DFT results

compound  case  method  remark  result
amorphous SiO2 with 4.1 OH per nm²  band of the Si-O stretch of O bonded to Hf and Si (mixed with the antisymmetric Hf-O stretch of O bonded to Hf and Si; the lower in wavenumber of 2 such; one mode per cell) at the reacting site after the step (O)2HfCl2* + H2O → (O)2HfCl(OH)* + HCl (earlier: HfCl4 binds at O-H and loses Cl as HCl, then the grafted group loses Cl as HCl to another O-H), 1.5 nm² cell  DFT (PBEsol)  not checked against measurements; one small patch, and a learned potential made the glass; the product may have lower forms; rough, from few k-points  infrared band strength per cell, summed over the two in-plane axes 1200 km/mol
HfO2(-111) (monoclinic, clean surface)  band of the antisymmetric Hf-O stretch of O bonded to three Hf (mixed with the antisymmetric Hf-O stretch of O bonded to two Hf; skeletal bend at Hf bonded to seven O; one mode per cell) at the reacting site after the step HfCl3* → HfCl2* + Cl* (earlier: HfCl4 dissociates at its bond to Cl), simulation cell of 1.3 nm²  r2SCAN+rVV10  not checked against measurements; the product may have lower forms; less sure, as it couples to atoms that were held  infrared band strength per cell for out-of-plane polarisation 2.1 km/mol
(2×1)-reconstructed Si(100) surface with each dimer atom capped by a single H  band of the antisymmetric deformation of CH3 bonded to C (mixed with the antisymmetric deformation of CH3 bonded to O; 4 modes per cell) at the reacting site after the step Si-H* + Hf(MeCp)2Me(OMe) → Si-Hf(MeCp)2(OMe)* + CH4, simulation cell of 1.2 nm²  DFT (PBEsol)  not checked against measurements; the product may have lower forms; rough, from few k-points  infrared band strength per cell, summed over the two in-plane axes 14 km/mol
amorphous InGaZnO4 with 6.9 OH/nm²  band of the umbrella of CH3 bonded to C (one mode per cell) at the reacting site before the step O-H* + O-ZnEt* → (O)2Zn* + C2H6 (earlier: ZnEt2 binds at O-H and loses Et as C2H6), simulation cell of 1.2 nm²  rev-vdW-DF2  not checked against measurements; one small patch, and a learned potential made the glass  infrared band strength per cell for out-of-plane polarisation 2.6 km/mol
β-Si3N4(0001) with 6.0 NH2/nm² and 6.0 NH/nm²  band of the antisymmetric N-H stretch of NH2 bonded to Hf (3 modes per cell) at the reacting site before the step N-H* + N-Hf(NH2)3* → (N)2Hf(NH2)2* + NH3 (earlier: HfCl4 binds at N-H and loses Cl as HCl, then NH3 replaces the grafted group's Cl with NH2, releasing HCl (three times)), simulation cell of 1.5 nm²  r2SCAN+rVV10  not checked against measurements  infrared band strength per cell for out-of-plane polarisation 0.1 km/mol
bare Ru(0001)  band of the rock of CH3 bonded to Ga (the lower in wavenumber of 2 such; 3 modes per cell) at the reacting site after the step GaMe3 → GaMe2* + Me*, 1.0 nm² cell  rev-vdW-DF2  not checked against measurements; the product may have lower forms  infrared band strength per cell for out-of-plane polarisation 0.4 km/mol
Si0.5Ge0.5(100), with OH on each dimer's Si and H on its Ge, on alternate sides of the row  band of the Ge-H stretch of GeH bonded to three Si (one mode per cell) at the reacting site after the step O-H* + HfCl4 → O-HfCl3* + HCl, simulation cell of 1.2 nm²  DFT (PBEsol)  not checked against measurements; one random arrangement of the alloy; the product may have lower forms  infrared band strength per cell for out-of-plane polarisation 11 km/mol
pristine Ge(001)(2×1)  band of the bend of GeH bonded to three Ge (2 modes per cell) at the reacting site after the step GeH4(g) → GeH3* + H* (at the two atoms of one dimer (bare Ge and bare Ge)), simulation cell of 2.6 nm²  DFT (PBEsol)  not checked against measurements; the product may have lower forms  infrared band strength per cell for out-of-plane polarisation 0.3 km/mol